First-principles data

Formula & Space group & System & Theory & E_vac − E_CBM [eV] \\
\hline
RbNa2Bi & Fm-3m & (110) surface, 8.5 Å film & HISS & 3.01 \\
ordered SrSe0.8Te0.2 & I4/m & (100) surface, 19.9 Å film & PBEsol+D3(BJ) & 2.02 \\